Simulation summary

crystal; space group; method; resistivity–mean free path product along the worst axis [×10⁻¹⁶ Ω m²]
Ca3In7Pd4; #12; DFT-r2SCAN; 28.3